Simulation summary

Q: What does r2SCAN+D3(BJ) give for SnO (Pmn21) (+6.75% shear strain between [100] and [001])?
A: The average electron effective mass is 0.36 mₑ.

Q: What does HSE06+D3 give for CO2 (#136) (at 1 gigapascals)?
A: The calculated Eg (direct) is 8.906 eV.